Simulation summary

When CsRbSnCl6 (F-43m, No. 216) is calculated with GGA-PBE (remark: doubtful: it includes the strain energy of another functional's geometry), the energy of mixing from Rb2SnCl6 and Cs2SnCl6 in the Fm-3m structure is 1.720 meV/atom.